First-principles data

[optB88-vdW//rev-vdW-DF2] reaction Ru(dmbd)(CO)3* + O* → Ru(CH3C(CH)C(CH2)CH3)(CO)3* + OH* on Ru(0001) precovered with 7.5 O per nm², 1.59 nm² cell, dmbd: 2,3-dimethylbutadiene (remark: the same calculation in rev-vdW-DF2 missed its lab check on clean surfaces' barriers; an adsorbed state may be short-lived): ΔE‡ from the separately adsorbed reactants = 1.41 eV